DFT results

HSE06 hybrid DFT predicts that RhMg2Li3O6 (space group C2/m) has a calculated VBM–CBM gap of 1.44 eV.